CaCu6In6(112) (space group #71) by r²SCAN → surface energy 0.96 J/m2
calcium pyroniobate(010) (space group #63) by r²SCAN (remark: perhaps lowered by a distortion) → surface energy 0.80 J/m2
Pt4Si (space group #129) by r2SCAN+rVV10 → ratio of the second-greatest to the greatest of the three principal plasma energies 1, share of sunlight that a flat surface absorbs 34 %, transmittance of daylight through a film 10 nm thick 26 %, plasmonic quality −ε1/ε2 at 633 nm 0.46, reflectance at 633 nm 63 %, contrast of the reflectance between polarisations at 633 nm 9 points
thortveitite-type scandium digermanate (space group #12) by HSE → computed band gap 6.34 eV
arsenic(III) selenide (space group #166) by r2SCAN+rVV10, harmonic → lowest optical phonon at Γ (negative if imaginary) by r2SCAN 23 cm⁻¹, highest phonon at Γ without the LO shift by r2SCAN 256 cm⁻¹, lowest phonon among the waves that double the cell (negative if imaginary) by r2SCAN -56 cm⁻¹, most imaginary phonon (negative, or 0 if there is none) by r2SCAN -56 cm⁻¹, top of the phonon spectrum by r2SCAN 256 cm⁻¹
Bi2In4Se9 (space group #165) by derived from AMSET without the carriers' screening of phonons (r2SCAN's bands fitted to HSE06's, with spin-orbit coupling), and from the phonons' Boltzmann equation (r2SCAN) → peak figure of merit with electrons at 300 K for the calculated lattice 0.087
Ca2CuNiN2 (space group #47) by r²SCAN → resistivity at 300 K of a square wire 8 nm wide in r2SCAN, with any correction for spin-orbit coupling 3.7 μΩ cm, Drude lifetime of the electrons at 300 K in r2SCAN, with any correction for spin-orbit coupling 120.1 fs, phonon-limited resistivity at 77 K by Ziman's formula in r2SCAN, with any correction for spin-orbit coupling 0.30 μΩ cm, plasma energy in r2SCAN, with any correction for spin-orbit coupling 3.24 eV, rise of the phonon-limited resistivity with temperature at 300 K in r2SCAN, with any correction for spin-orbit coupling 0.451 % per K, ratio of the highest to the lowest resistivity by direction in r2SCAN, with any correction for spin-orbit coupling 106.99
Ni5GaAl2(010) (space group #65), ISPIN = 1 by r²SCAN → surface energy 2.14 J/m2
half-Heusler ScNiBi by r2SCAN+rVV10 → magnetic moment 0.00 μB/atom
calcium tungsten oxide (space group #88) by r2SCANh → computed band gap 5.53 eV
ZnInON (space group Pca21) by G0W0 from r2SCAN (with r2SCAN's spin-orbit coupling added) → computed least direct gap by G0W0 with spin-orbit coupling 1.29 eV, computed excess of the least direct gap over the band gap by G0W0 with spin-orbit coupling 0.03 eV
Mg2GaAsN4 (space group #31) by HSE → computed band gap 3.59 eV
ZrMoP (space group #129) by r²SCAN → bulk modulus 157 GPa
Gd2MoO6 (space group C2/c) by r2SCAN+U (remark: without LO-TO splitting) → highest zone-center phonon 867 cm-1
Ga4GeSb2Te (space group #121) by AMSET without the carriers' screening of phonons (r2SCAN's bands fitted to HSE06's, with spin-orbit coupling) → Seebeck coefficient with 10¹⁹ holes per cm³ at 600 K by AMSET 319 μV/K, rate at which polar phonons scatter holes in the pure crystal at 600 K 19.9 per ps, share of polar phonons in the pure crystal's scattering of holes at 600 K 80 %, conductivity with 10¹⁹ holes per cm³ at 600 K by AMSET 216 S/cm
Hf3NbC2N2 (space group #166) by isotropic Eliashberg theory in r2SCAN → superconducting temperature by isotropic Eliashberg theory 8.2 K